Formula & Symmetry & Case & Method & Remark & Result \\
\hline
zinc-blende InP & F$\bar{4}$3m, #216 & biaxial ε$_∥$ = -1.2%, (110) plane & Vashishta (force field) & - & strain-induced change in total energy 2.817 meV/atom; average in-plane stress (tensile positive) -1.488 GPa \\
FePb$_2$TaO$_6$ & Fm$\bar{3}$m, #225 & under uniaxial strain of -2% in the [001] direction & PET-OMat-S (machine-learned potential) & not the ground state & strain-induced change in total energy 2.803 meV/atom; applied uniaxial stress (σ > 0 for tension) -3.866 GPa \\
Cd3S2Te & P3m1 & -3% biaxial strain in the (0001) plane, other dimensions held & GGA-PBE & - & strain-induced change in total energy 18.33 meV/atom; average in-plane stress (tensile positive) -3.500 GPa \\
hcp Ru & - & (11$\bar{2}$0) biaxial strain, ε$_∥$ = -3.6%, ε$_⊥$ = 0 & GFN1-xTB (tight binding) & - & strain-induced change in total energy 72.01 meV/atom; average in-plane stress (tensile positive) -25.66 GPa \\